DFT results

We ran r2SCAN + SOC on triclinic C8H18Cl4Si2 in P-1 and found that its spin splitting ΔEVB is 0.00 meV, its VB spin-splitting coefficient α is 0.00 eV Å, its conduction-band spin splitting Δc is 0.00 meV and its conduction-band spin-splitting constant α is 0.00 eV Å. We ran r2SCAN + SOC on C19H17N in P21 and found that its spin splitting ΔEVB is 0.00 meV and its conduction-band spin splitting Δc is 0.00 meV. We ran r2SCAN + SOC on monoclinic boron sulfide (B2S3) in Cc and found that its spin splitting ΔEVB is 9 meV and its conduction-band spin splitting Δc is 2 meV. We ran r2SCAN + SOC on C12H18N2Zn in P-1 and found that its spin splitting ΔEVB is 0.00 meV, its VB spin-splitting coefficient α is 0.00 eV Å, its conduction-band spin splitting Δc is 0.00 meV and its conduction-band spin-splitting constant α is 0.00 eV Å. We ran r2SCAN + SOC on monoclinic C14H12F2N4O4 in Cc and found that its spin splitting ΔEVB is 0.00 meV and its conduction-band spin splitting Δc is 0.00 meV. We ran r2SCAN + SOC on low-temperature lawsonite CaAl2Si2O7(OH)2·H2O in Pna2_1 and found that its spin splitting ΔEVB is 0.00 meV and its conduction-band spin splitting Δc is 0.00 meV. We ran r2SCAN + SOC on triclinic BaAl2(P2O7)2 in P-1 and found that its spin splitting ΔEVB is 0.00 meV, its VB spin-splitting coefficient α is 0.00 eV Å, its conduction-band spin splitting Δc is 0.00 meV and its conduction-band spin-splitting constant α is 0.00 eV Å. We ran r2SCAN + SOC on monoclinic Rb3BP2 in C2/c and found that its spin splitting ΔEVB is 0.00 meV, its VB spin-splitting coefficient α is 0.00 eV Å, its conduction-band spin splitting Δc is 0.00 meV and its conduction-band spin-splitting constant α is 0.00 eV Å. We ran r2SCAN + SOC on monoclinic SrSn2F6 in C2/c and found that its spin splitting ΔEVB is 0.00 meV, its VB spin-splitting coefficient α is 0.00 eV Å, its conduction-band spin splitting Δc is 0.00 meV and its conduction-band spin-splitting constant α is 0.00 eV Å. We ran r2SCAN + SOC on orthorhombic AcHF4 in Cmcm and found that its spin splitting ΔEVB is 0.00 meV, its VB spin-splitting coefficient α is 0.00 eV Å, its conduction-band spin splitting Δc is 0.00 meV and its conduction-band spin-splitting constant α is 0.00 eV Å. When GeSF2 in Pnna is calculated with r2SCAN + SOC, the spin splitting ΔEVB is 0.00 meV, the VB spin-splitting coefficient α is 0.00 eV Å, the conduction-band spin splitting Δc is 0.00 meV and the conduction-band spin-splitting constant α is 0.00 eV Å. When triclinic SbO(SO4) in P-1 is calculated with r2SCAN + SOC, the spin splitting ΔEVB is 0.00 meV, the VB spin-splitting coefficient α is 0.00 eV Å, the conduction-band spin splitting Δc is 0.00 meV and the conduction-band spin-splitting constant α is 0.00 eV Å.